Calculated properties

Q: What does PBEsol give for trigonal FeLi2P2S6 [P312] (+1.5% biaxial strain in the (0001) plane, other dimensions held)?
A: The net magnetic moment μ is 0.4 μB/atom.

Q: What does PBE give for rhombohedral Co2Ni2Cu intermetallic [R3m] (-0.75% biaxial strain in the (0001) plane)?
A: The net magnetic moment μ is 0.8 μB/atom.